DFT results

When B2 Cu2 S1 Se3 in C2, #5 is calculated with r2SCAN, the energy separation ΔE to the next valence band is 0.27 eV.
When Re2OF8 in C2/m is calculated with r²SCAN+rVV10, the energy separation ΔE to the next valence band is 1.78 eV.